When InCdCsF6 [Imma] is calculated with r2SCAN, the net magnetic moment μ is 0.00 Bohr magnetons per atom. We ran r2SCAN on Ti2ZrTe [I-4] (remark: the magnetic order is undecided) and found that its net magnetic moment μ is 0.03 Bohr magnetons per atom. We ran r2SCAN+rVV10 on Rb [Fm-3m] and found that its net magnetic moment μ is 0.00 Bohr magnetons per atom. We ran r2SCAN on FeLi2I4 [Pnma] and found that its net magnetic moment μ is 0.00 Bohr magnetons per atom. We ran r2SCAN on Zr6CdN4 [Cmcm] and found that its net magnetic moment μ is 0.00 Bohr magnetons per atom. When SnNi2Dy6 [Immm] is calculated with r2SCAN+rVV10 (remark: 4f moments left out), the net magnetic moment μ is 0.00 Bohr magnetons per atom. When Ag2CaSe2 [P-3m1] is calculated with r2SCAN+rVV10, the net magnetic moment μ is 0.00 Bohr magnetons per atom. In the lab, AlMnGe (Cu2Sb type, P4/nmm) shows a saturation moment per atom of 0.567 μB. When AlMnGe [Imm2] is calculated with r2SCAN, the net magnetic moment μ is 0.00 Bohr magnetons per atom. When Na3GeSe3 [P2_1/c] is calculated with r2SCAN+rVV10, the net magnetic moment μ is 0.00 Bohr magnetons per atom. We ran r2SCAN+rVV10 on Al3Hf4 [P6/mmm] and found that its net magnetic moment μ is 0.00 Bohr magnetons per atom. When Cr2Mg28AgCaO32 [Fmm2] is calculated with HSE06 (remark: the magnetic order is undecided), the net magnetic moment μ is 0.11 Bohr magnetons per atom. When CdAgSb [F-43m] is calculated with r2SCAN+rVV10, the net magnetic moment μ is 0.00 Bohr magnetons per atom. We ran r2SCAN+U on V2MnO5 [Cmcm] and found that its net magnetic moment μ is 0.00 Bohr magnetons per atom. We ran r2SCAN+rVV10 on ZnAg2GeTe3Se [Cm] and found that its net magnetic moment μ is 0.00 Bohr magnetons per atom. When TiGeO4 [Cmcm] is calculated with r2SCAN, the net magnetic moment μ is 0.00 Bohr magnetons per atom. We ran r2SCAN on Pt2Bi2O7 [Fd-3m] and found that its net magnetic moment μ is 0.00 Bohr magnetons per atom. We ran r2SCAN on Tb2PtZn [P21/m] (remark: 4f moments left out) and found that its net magnetic moment μ is 0.00 Bohr magnetons per atom. We ran r2SCAN on Ag2BaTlTe4 [I4mm] and found that its net magnetic moment μ is 0.00 Bohr magnetons per atom. When SrCrTeO6 [P312] is calculated with r2SCAN, the net magnetic moment μ is 0.00 Bohr magnetons per atom. We ran r2SCAN+rVV10 on SnZnAg2Te2S2 [Fmm2] and found that its net magnetic moment μ is 0.00 Bohr magnetons per atom. We ran PBEsol on anti-rutile Ti2N and found that its net magnetic moment μ is 0.00 Bohr magnetons per atom. We ran r2SCAN on Th3GeO8 [I-42m] and found that its net magnetic moment μ is 0.00 Bohr magnetons per atom. We ran HSE06+D3 on chalcopyrite ZnGeSb2 [I-42d] and found that its net magnetic moment μ is 0.00 Bohr magnetons per atom. We ran r2SCAN on SnDy2S5 [Pbam] (remark: 4f moments left out) and found that its net magnetic moment μ is 0.00 Bohr magnetons per atom.